Simulation summary

3R-WS2 (R3m), at 1 GPa by DFT (LDA) -> lowest optical phonon at the zone centre (negative if imaginary) 302.6 cm⁻¹
Ru1 Si2 (Fm-3m, #225), same cell size and shape as CoSi2 by DFT-PBE -> lowest optical phonon at the zone centre (negative if imaginary) 372.6 cm⁻¹
SbI3Cl8 (P-1), +1% uniaxial strain along [100] by r2SCAN+D3(BJ)-ATM -> lowest optical phonon at the zone centre (negative if imaginary) 39.51 cm⁻¹, mean electronic relative permittivity 3.996, long-wavelength refractive index (mean over directions) 1.999
Ge3Si (P3m1), +2.25% shear strain between [0001] and [11-20] by DFT-PBEsol -> lowest optical phonon at the zone centre (negative if imaginary) 56.96 cm⁻¹
chalcopyrite AGS, P = 1 GPa by DFT-PBEsol -> lowest optical phonon at the zone centre (negative if imaginary) 31.89 cm⁻¹
ordered BiTe0.5Se0.5 (P3m1, #156) by MACE-MPA-0+D3(BJ) (machine-learned potential) -> lowest optical phonon at the zone centre (negative if imaginary) 20.64 cm⁻¹
N3 Nb1 Ta2 (P-6, #174) by PET-OMat-S (machine-learned potential) -> lowest optical phonon at the zone centre (negative if imaginary) 154.3 cm⁻¹
CsZnF3 (Pm-3m) by DFT (LDA) -> lowest optical phonon at the zone centre (negative if imaginary) 122.5 cm⁻¹, mean electronic relative permittivity 2.871, long-wavelength refractive index (mean over directions) 1.694, birefringence (extraordinary less ordinary index) 0.000
ordered Ta0.5Nb0.5P (P3m1, #156) by PET-OMat-S (machine-learned potential) -> lowest optical phonon at the zone centre (negative if imaginary) -69.70 cm⁻¹
ordered Sn0.25Si0.75 (P3m1, #156), under uniaxial strain of +1.6% in the [11-20] direction by GFN1-xTB (tight binding) -> lowest optical phonon at the zone centre (negative if imaginary) 54.65 cm⁻¹
Cu2 Ru1 (Fm-3m, #225) by DFT-PBEsol -> lowest optical phonon at the zone centre (negative if imaginary) 174.6 cm⁻¹
B8 aluminum monophosphide, +0.5% (0001) biaxial strain by DFT-PBE -> lowest optical phonon at the zone centre (negative if imaginary) 179.3 cm⁻¹
strontium magnesium tungstate (Sr2MgWO6) (I4/m, #87), -1% (001) biaxial strain by DFT-PBE -> lowest optical phonon at the zone centre (negative if imaginary) 44.87 cm⁻¹
wurtzite GaN (P63mc), +2% biaxial strain in the (0001) plane, other dimensions held by DFT-r2SCAN -> lowest optical phonon at the zone centre (negative if imaginary) 144.3 cm⁻¹
As3 Ga2 P1 Sb2 (Cm, #8) by PET-OMat-S (machine-learned potential) -> lowest optical phonon at the zone centre (negative if imaginary) 40.18 cm⁻¹
ordered Hf0.5Zr0.5Zn3 (I4mm, #107) by PET-OMat-S (machine-learned potential) -> lowest optical phonon at the zone centre (negative if imaginary) 65.60 cm⁻¹